Calculated properties

CaAlO(BO3) (space group Cccm) / r2SCAN (remark: without LO-TO splitting) / highest optical phonon frequency at Γ: 1393 cm⁻¹
ordered Ga0.25Al0.75Sb (space group P-43m) / a fit to the RPA's screening (on r2SCAN's bands) / inverse screening length: 1.13 Å⁻¹
PbSb3OSe3SF (space group C2/m) / HSE06+D3 / computed bandgap energy: 1.4 eV
OF2 (oxygen difluoride) (space group Aea2), element: F / the Bethe-Salpeter equation for an X-ray absorption spectrum (on r2SCAN's bands) / F K-edge XANES first-peak cross section (BSE): 5.42 Mb
Fe2PtO5 (space group C2/c) / r2SCAN+U / modulus of rigidity (G): 79 GPa / elastic modulus: 210 GPa
CdZn2TeIBr3 (space group Imm2), gap: G0W0, wavelength: 193, period: 100, width: 30, height: 150 / Meep, on r2SCAN with the gap of G0W0 from r2SCAN / 193 nm extinction ratio as a wire-grid polarizer: 34.8 dB / transmittance of the wire-grid polariser at a wavelength of 193 nm: 24 %
ZnTiMoO6 (space group P21212) / r2SCANh / V/N: 11 Å3/atom
Sc2Mg3Ga6Al9 (space group R-3m) / r2SCAN / second-largest principal plasma energy ħω_p as a fraction of the largest: 1 / flat-surface solar absorptance: 23 % / light transmittance τv of a layer of thickness 10 nm under daylight illumination: 10 % / −ε′/ε″ (532 nm): 0.75 / spectral reflectance at 532 nm: 75 % / polarised reflectance contrast ΔR at 532 nm: 2 points
Sm6MoO12 (space group R-3), temperature: 300 / Boltzmann equation in PET-OMat, on a structure that the potential relaxed and DFT didn't / relative coherence contribution to the lattice thermal conductivity at 300 K (BTE, machine-learned potential): 16.07 % / fraction of the scattering of heat-carrying phonons arising from four-phonon (4ph) processes at 300 K in a Boltzmann transport calculation with a machine learning interatomic potential (MLIP): 7.7 % / Λ at κ_cum/κL = 0.5 (MLP-based phonon BTE, 300 K): 39.7 nm / lattice contribution to the a-axis thermal conductivity at 300 K (MLFF + BTE): 2.76 W/mK / bb component of the lattice thermal conductivity tensor at 300 K (BTE with MLIP force constants): 2.76 W/mK / MLIP-based BTE lattice thermal conductivity along c at 300 K: 3.08 W/mK
InSn3GeTe5 (space group Cm) / r2SCAN+rVV10 / ρ: 6.52 g/cm³ / atomization energy per atom: 3.20 eV/atom / electronic DOS g(EF): 0.242 per eV per atom
Si4BC4P (space group R3m) / r2SCAN+rVV10 / V/N: 11 Å3/atom
BaPd3Ge2 (space group P6/mmm) / PBEsol / ΔHf: -0.6 eV/atom